DFT results

r2SCAN+rVV10//ωB97M-V run on the gas-phase reaction CH2ICHO → CH2CO + HI (remark: the same calculation in ωB97M-V missed its lab check on main-group barriers) finished: activation enthalpy at 298 K (one step) = 166.9 kJ/mol
PBE0-D3(BJ) run on gas-phase reaction WF4 + NH3 → WF3(NH2) + HF (remark: not checked against measurements; the barrier from the reactants' complex may be much higher) finished: activation enthalpy at 298 K (one step, from separated reactants) = 44.6 kJ/mol, activation entropy at 298 K and 1 bar (one step, from separated reactants) = -140 J/(mol K)
r2SCAN-D4//ωB97X-D3(BJ) run on gas-phase ligand exchange Si(CH3)3(N(CH3)2) + Si2H6 → SiH(CH3)3 + CH3N(CH3)SiH2SiH3 (remark: not checked against measurements) finished: activation enthalpy at 298 K (from separated reactants, singlet path) = 113.2 kJ/mol
ωB97M-V//PBE0-D3(BJ) run on gas-phase reaction AsH2(OEt) → AsH2(OH) + C2H4 (remark: not checked against measurements) finished: activation enthalpy at 298 K (one step) = 263.8 kJ/mol, Gibbs energy of activation at 298 K and 1 bar (one step) = 259 kJ/mol, Gibbs energy of activation at 500 K and 1 bar (one step) = 256 kJ/mol, Gibbs energy of activation at 700 K and 1 bar (one step) = 253 kJ/mol
CCSD(T)//PBE0-D3(BJ) run on gas-phase reaction Rh(Me-amd)(cod) + H2 → RhH(cod) + HMe-amd, Me-amd: N,N'-dimethylacetamidinato, cod: 1,5-cyclooctadiene (remark: not checked against measurements; the saddle lies below the separated products; oxidative addition wasn't searched) finished: activation enthalpy at 298 K (one step, from separated reactants) = 74.3 kJ/mol
ωB97M(2)//PBE0-D3(BJ) run on gas-phase reaction TeH(OEt) → TeH2 + MeCHO (remark: not checked against measurements) finished: activation enthalpy at 298 K (one step) = 257.1 kJ/mol
r2SCAN-D4//PBE0-D3(BJ) run on gas-phase reaction Al(CH3CH(CH2)CH3)2(MeCp) → AlH(CH3CH(CH2)CH3)(MeCp) + CH3C(CH2)CH3 (remark: the same calculation in ωB97M-V missed its lab check on main-group barriers) finished: activation enthalpy at 298 K (one step) = 117.2 kJ/mol
ωB97M(2)//PBE0-D3(BJ) run on gas-phase reaction GaMe2(O2CH) → GaHMe2 + CO2 (remark: not checked against measurements) finished: activation enthalpy at 298 K (one step) = 154.7 kJ/mol
ωB97M(2)//PBE0-D3(BJ) run on gas-phase reaction AlH2(CH2CHCH2) → AlH + CH3CHCH2 (remark: the same calculation in ωB97M-V missed its lab check on main-group barriers) finished: activation enthalpy at 298 K (one step) = 127.6 kJ/mol
ωB97M-V//PBE0-D3(BJ) run on gas-phase reaction SnH3(vinyl) → SnH4 + C2H2 (remark: not checked against measurements) finished: activation enthalpy at 298 K (one step) = 351.1 kJ/mol, Gibbs energy of activation at 298 K and 1 bar (one step) = 348 kJ/mol, Gibbs energy of activation at 500 K and 1 bar (one step) = 345 kJ/mol, Gibbs energy of activation at 700 K and 1 bar (one step) = 342 kJ/mol
PBE0-D3(BJ) run on the gas-phase reaction Sc(OiPr)3 → Sc(OH)(OiPr)2 + propene (remark: not checked against measurements) finished: activation enthalpy at 298 K (one step) = 268.2 kJ/mol, activation entropy at 298 K and 1 bar (one step) = -5 J/(mol K)
ωB97M-V//PBE0-D3(BJ) run on gas-phase reaction TeH(NiPr2) → Te + HNiPr2 (remark: not checked against measurements; the products need a change of spin) finished: activation enthalpy at 298 K (one step) = 138.6 kJ/mol, Gibbs energy of activation at 298 K and 1 bar (one step) = 140 kJ/mol, Gibbs energy of activation at 500 K and 1 bar (one step) = 141 kJ/mol, Gibbs energy of activation at 700 K and 1 bar (one step) = 143 kJ/mol
ωB97M-V//ωB97X-D3(BJ) run on gas-phase silylation Ni(CH2CHCH2)Cp + Si2H6 → Ni(SiH3)Cp + SiH3CH2CHCH2 (remark: not checked against measurements; the saddle lies below the separated products) finished: activation enthalpy at 298 K (from separated reactants, singlet path) = 46.9 kJ/mol
CCSD(T)//ωB97X-D3(BJ) run on gas-phase abstraction reaction of Si(CH3)4 with OH to give Si(CH2)(CH3)3 and H2O (remark: the same calculation in ωB97M-V missed its lab check on activation energies) finished: activation enthalpy at 298 K (from separated reactants, doublet path) = 5.7 kJ/mol
PW6B95-D3(BJ)//ωB97X-D3(BJ) run on CrO2Cl2 + CH3OH → CrO(CH3O)(OH)Cl2 (addition, gas phase) (remark: not checked against measurements) finished: activation enthalpy at 298 K (from separated reactants, singlet path) = 123.1 kJ/mol
ωB97M(2)//PBE0-D3(BJ) run on gas-phase reaction B(NEt2)3 → BH(NEt2)2 + EtN=CHMe (remark: not checked against measurements) finished: activation enthalpy at 298 K (one step) = 282.9 kJ/mol
ωB97M-V//PBE0-D3(BJ) run on gas-phase reaction SiBr2(CH3)2 → SiBr(CH2)(CH3) + HBr (remark: this method missed its lab check on main-group barriers; the saddle lies below the separated products) finished: activation enthalpy at 298 K (one step) = 316.4 kJ/mol
rev-vdW-DF2//PBE0-D3(BJ) run on the gas-phase reaction Al(N(CH3)2)I2 → AlHI2 + CH3NCH2 (remark: the same calculation in ωB97M-V missed its lab check on main-group barriers; the saddle lies below the separated products) finished: activation enthalpy at 298 K (one step) = 144.5 kJ/mol
CCSD(T)//PBE0-D3(BJ) run on gas-phase reaction BiH2(CF3) → BiH + CHF3 (remark: not checked against measurements; the products need a change of spin) finished: activation enthalpy at 298 K (one step) = 163.4 kJ/mol
r2SCAN-D4//PBE0-D3(BJ) run on gas-phase reaction HfCl4 + H2S → HfCl3(SH) + HCl (remark: not checked against measurements; the saddle lies below the separated products; the barrier from the reactants' complex may be much higher) finished: activation enthalpy at 298 K (one step, from separated reactants) = 53.2 kJ/mol
ωB97M(2)//PBE0-D3(BJ) run on the gas-phase reaction Hf(NHiPr)(NMe2)3 → HfH(NMe2)3 + HN=CMe2 (remark: not checked against measurements; the saddle lies below the separated products) finished: activation enthalpy at 298 K (one step) = 145.8 kJ/mol
r2SCAN-D4//PBE0-D3(BJ) run on gas-phase reaction SnH3Et → SnH4 + C2H4 (remark: not checked against measurements) finished: activation enthalpy at 298 K (one step) = 330.3 kJ/mol
PBE0-D3(BJ)//ωB97X-D3(BJ) run on gas-phase silylation reaction SiH(CH3)3 + Si2H6 → CH3Si(CH3)2SiH3 + SiH4 (remark: not checked against measurements) finished: activation enthalpy at 298 K (from separated reactants, singlet path) = 242.9 kJ/mol
CCSD(T)//PBE0-D3(BJ) run on the gas-phase reaction GaMe2(nBu) → GaHMe2 + C4H8, C4H8: 1-butene (remark: the same calculation in ωB97M-V missed its lab check) finished: activation enthalpy at 298 K (one step) = 135.9 kJ/mol
ωB97M(2)//PBE0-D3(BJ) run on gas-phase reaction Al(C2H5)2(CH3) → AlH(C2H5)(CH3) + C2H4 (remark: the same calculation in ωB97M-V missed its lab check on main-group barriers) finished: activation enthalpy at 298 K (one step) = 131.2 kJ/mol
CCSD(T)//PBE0-D3(BJ) run on gas-phase reaction RhCp(C2H4)2 + H2 → RhH(C2H4)2 + CpH (remark: not checked against measurements; the saddle lies below the separated products; oxidative addition wasn't searched) finished: activation enthalpy at 298 K (one step, from separated reactants) = 174.8 kJ/mol
ωB97M(2)//PBE0-D3(BJ) run on gas-phase reaction W(OEt)5 → WH(OEt)4 + MeCHO (remark: not checked against measurements; the saddle lies below the separated products) finished: activation enthalpy at 298 K (one step) = 163.4 kJ/mol
ωB97M-V//ωB97X-D3(BJ) run on the gas-phase ligand exchange Ta(CH3)3Cl2 + SiH2Cl2 → Ta(CH3)2Cl3 + SiH2ClCH3 (remark: not checked against measurements) finished: activation enthalpy at 298 K (from separated reactants, singlet path) = 133.6 kJ/mol
ωB97M(2)//PBE0-D3(BJ) run on the gas-phase reaction Ge(OiPr)4 → Ge(OH)(OiPr)3 + propene (remark: not checked against measurements) finished: activation enthalpy at 298 K (one step) = 244.2 kJ/mol
ωB97M-V//PBE0-D3(BJ) run on gas-phase reaction Y(EtCp)3 + H2O → Y(EtCp)2(OH) + EtCpH (remark: not checked against measurements; the saddle lies below the separated products; the barrier from the reactants' complex may be much higher) finished: activation enthalpy at 298 K (one step, from separated reactants) = 6.3 kJ/mol, Gibbs energy of activation at 298 K and 1 bar (one step, from separated reactants) = 54 kJ/mol, Gibbs energy of activation at 500 K and 1 bar (one step, from separated reactants) = 88 kJ/mol, Gibbs energy of activation at 700 K and 1 bar (one step, from separated reactants) = 120 kJ/mol
ωB97M(2)//PBE0-D3(BJ) run on gas-phase reaction TiCp(OMe)3 → TiCpH(OMe)2 + HCHO (remark: not checked against measurements) finished: activation enthalpy at 298 K (one step) = 223.8 kJ/mol
PW6B95-D3(BJ)//ωB97X-D3(BJ) run on gas-phase ligand exchange MoH2Cp2 + Al(CH3)3 → MoH(CH3)Cp2 + AlH(CH3)2 (remark: not checked against measurements) finished: activation enthalpy at 298 K (from separated reactants, singlet path) = 124.4 kJ/mol